| Compound | Space group | Case | Theory | Remark | Result |
|---|---|---|---|---|---|
| Ca₂HgSe₃ (calcium mercury selenide) | #15 | - | DD-r²SCANH with spin-orbit coupling | - | calculated energy band gap 1.26 eV |
| Pt4SeS3 | P-4m2 | (102) surface | r²SCAN | - | surface energy σ 0.88 J/m2 |
| KMg₄Al₉Si₉O₃₆ | #1 | - | r²SCAN | - | incompressibility 132 GPa |
| SnTa₃S₆ (tin tantalum sulfide) | #193 | - | r²SCAN | - | calculated energy band gap 0.00 eV |
| lithium iridate | #2 | neutral oxygen vacancy, O-rich growth conditions | r²SCAN | - | formation energy E_f 2.96 eV |
| HfVGe (hafnium vanadium germanide) | #139 | (112)-oriented surface | r²SCAN | - | surface energy σ 1.98 J/m2 |
| chalcopyrite CuAlS2 | I-42d | - | derived from HSE06, and from the study of doping limits (r²SCAN, against HSE06's band edges) | - | energy difference between the n-type and p-type doping limits 1.97 eV |
| La₃Bi₃O₁₁ (lanthanum bismuth oxide) | #201 | - | HSE | - | net spin moment 0.00 Bohr magnetons per atom |
| HoZn2 | Imma | - | r²SCAN | - | formation energy from the elements -0.46 eV atom⁻¹ |
| Co₂NbSe₂ (cobalt niobium selenide) | #62 | - | r²SCAN+rVV10 | - | formation energy from the elements -0.45 eV atom⁻¹ |
| SbAs₃Se₆ | #11 | - | r²SCAN | - | ε_elec from r2SCAN 15.58 |
| Fe₇Al₁₂ intermetallic | #2 | (100)-oriented surface | r²SCAN | - | ΔE_H* (r2SCAN) -0.72 eV; r2SCAN-calculated adsorption energy E_ads for CH₃ 0.22 eV; r2SCAN adsorption energy of H relative to that of CH₃ -0.94 eV |
| Ti₂Zn₂In intermetallic | #65 | (130)-oriented surface | r²SCAN | - | surface energy σ 1.54 J/m2 |
| ScHf₃S₆ (scandium hafnium sulfide) | #12 | - | r²SCAN+rVV10 | - | incompressibility 88 GPa |
| beryllium diphosphide (213) surface | #141 | - | r²SCAN | - | surface energy σ 1.13 J/m2 |
| ScRh₂Sb (scandium rhodium antimonide) | #225 | (331)-oriented surface | r²SCAN | perhaps lowered by a distortion | surface energy σ 1.05 J/m2 |
| Y2ZrCo2 | Immm | (011) surface | r²SCAN | - | vacuum work function 3.28 eV |
| PaTc₂Al intermetallic | #225 | - | r²SCAN | - | shear modulus 41 GPa; Young's modulus E 114 GPa |
| germanium monotelluride (110) surface | #63 | - | r²SCAN+D4 | - | surface energy σ 0.25 J/m2 |
| Sr₄Ta₆O₁₉ (strontium tantalum oxide) | #197 | (100)-oriented surface | r²SCAN+rVV10 | about 0.6 eV less on a face of like energy | semilocal EA 4.43 eV; ionization potential (semilocal DFT) 7.26 eV |
| anti-K2NiF4-type Ca₄Bi₂O | - | - | DD-r²SCANH with spin-orbit coupling | - | DD-r²SCANH E_g(min. direct) − E_g(fundamental) 0.32 eV |
| AlV₃O₉ (aluminum vanadium oxide) | #15 | - | r²SCAN+U | - | density 2.84 g/cm^3; formation energy with respect to competing phases 8 meV atom⁻¹ |
| Li₂TcF₆ (lithium technetium fluoride) | #162 | - | r²SCAN+rVV10 | - | atomic volume 10.2 Å^3/atom |
| Bi₃InTe₆ (bismuth indium telluride) | #160 | - | G0W0@r²SCAN | - | one-shot GW band gap 0.54 eV |